Calculated properties

With HSE06, we obtain for a neutral nitrogen-site vacancy (v_N) (site 3 of 3) in Ta3V2N5 (P-6m2) (40-site supercell, all Δμ = 0 relative to the elemental phases) (remark: doubtful: it includes the strain energy of another functional's geometry) a formation energy of 4.90 eV.
Calculations on a neutral Te-on-Se antisite (site 1 of 3) in Pb6SSe3Te2 (P4mm) (24-atom cell, from the pure elements) with HSE06 yield a formation energy of 0.35 eV.